Crystal	Symmetry	Theory	Result
monoclinic Na4 Pb1 S6 Si2	C2, monoclinic	r2SCAN shifted to the HSE06 gap	refractive index at long wavelengths 2.25; electronic permittivity 5.07; refractive index at 589 nm 2.37; birefringence at long wavelengths 0.094; birefringence at 589 nm 0.110; Abbe number 14
monoclinic C3H2AgN3O3	P21/c, monoclinic	r2SCAN+rVV10 shifted to the HSE06 gap	refractive index at long wavelengths 1.93; electronic permittivity 3.74; refractive index at 589 nm 2.01; birefringence at long wavelengths 0.513; birefringence at 589 nm 0.563; Abbe number 17
orthorhombic C12H12NaO12Sm	C2221, orthorhombic	r2SCAN+rVV10 shifted to the HSE06 gap	refractive index at long wavelengths 1.67; electronic permittivity 2.80; refractive index at 589 nm 1.71; birefringence at long wavelengths 0.205; birefringence at 589 nm 0.242; Abbe number 26
tetragonal Ir1 K4 O5	I4, tetragonal	r2SCAN shifted to the HSE06 gap	refractive index at long wavelengths 1.94; electronic permittivity 3.78; refractive index at 589 nm 2.10; birefringence at long wavelengths 0.234; birefringence at 589 nm 0.346; onset of direct absorption at 1 per μm 2.43 eV
8H perovskite NaBa4Ru3O12	-	r2SCAN shifted to the HSE06 gap	refractive index at long wavelengths 2.41; electronic permittivity 5.81; refractive index at 589 nm 2.75; birefringence at long wavelengths 0.090; birefringence at 589 nm 0.231; onset of direct absorption at 1 per μm 2.32 eV
orthorhombic As4 Ca3 In2	Pnnm, orthorhombic	r2SCAN+rVV10 shifted to the HSE06 gap	refractive index at long wavelengths 3.22; electronic permittivity 10.4; refractive index at 589 nm 3.71; birefringence at long wavelengths 0.115; birefringence at 589 nm 0.315; onset of direct absorption at 1 per μm 1.06 eV
PtCrSbO6	P42nm	r2SCAN+U shifted to the HSE06 gap	refractive index at long wavelengths 2.28; electronic permittivity 5.21; refractive index at 589 nm 2.36; birefringence at long wavelengths 0.181; birefringence at 589 nm 0.194; Abbe number 21
orthorhombic La4 O4 Se3	Amm2, orthorhombic	r2SCAN shifted to the HSE06 gap	refractive index at long wavelengths 2.62; electronic permittivity 6.87; refractive index at 589 nm 3.27; birefringence at long wavelengths 0.973; birefringence at 589 nm 2.250; onset of direct absorption at 1 per μm 2.28 eV
Sr6Au(CN2)2N3	P21212	r2SCAN shifted to the HSE06 gap	refractive index at long wavelengths 2.22; electronic permittivity 4.95; refractive index at 589 nm 2.44; birefringence at long wavelengths 0.309; birefringence at 589 nm 0.520; onset of direct absorption at 1 per μm 2.49 eV
triclinic Cr3 Fe2 O12	P-1, triclinic	r2SCAN+U shifted to the HSE06 gap	refractive index at long wavelengths 2.24; electronic permittivity 5.02; refractive index at 589 nm 2.40; birefringence at long wavelengths 0.035; birefringence at 589 nm 0.052; Abbe number 9.5
tetragonal Br1 Cs2 I5 Tc1	I4mm, tetragonal	r2SCAN+rVV10 shifted to the HSE06 gap	refractive index at long wavelengths 2.26; electronic permittivity 5.10; refractive index at 589 nm 2.72; birefringence at long wavelengths 0.084; birefringence at 589 nm 0.261; onset of direct absorption at 1 per μm 2.12 eV
Ca3Zn3Te2O12	Ia-3d	r2SCAN shifted to the HSE06 gap	refractive index at long wavelengths 1.85; electronic permittivity 3.43; refractive index at 589 nm 1.88; Abbe number 38; onset of direct absorption at 1 per μm 4.48 eV; theoretical onset above band gap 0.24 eV
rhombohedral Nd1 Rb1 Te2	R-3m, rhombohedral	r2SCAN+rVV10 shifted to the HSE06 gap	refractive index at long wavelengths 2.47; electronic permittivity 6.12; refractive index at 589 nm 2.79; birefringence at long wavelengths 0.165; birefringence at 589 nm 0.306; onset of direct absorption at 1 per μm 2.69 eV
CeAgH2Br8	P-1	r2SCAN+rVV10 shifted to the HSE06 gap	refractive index at long wavelengths 2.49; electronic permittivity 6.22; refractive index at 589 nm 2.13; birefringence at long wavelengths 0.992; birefringence at 589 nm 0.453; onset of direct absorption at 1 per μm 1.16 eV
orthorhombic B1 Br6 P1	Pnma, orthorhombic	r2SCAN+rVV10 shifted to the HSE06 gap	refractive index at long wavelengths 1.95; electronic permittivity 3.80; refractive index at 589 nm 2.01; birefringence at long wavelengths 0.122; birefringence at 589 nm 0.130; Abbe number 22
tetragonal Bi1 Ga1 Pt2 Zr2	I-42d, tetragonal	r2SCAN shifted to the HSE06 gap	refractive index at long wavelengths 4.14; electronic permittivity 17.2; refractive index at 589 nm 5.78; birefringence at long wavelengths 0.009; birefringence at 589 nm 0.232; onset of direct absorption at 1 per μm 1.61 eV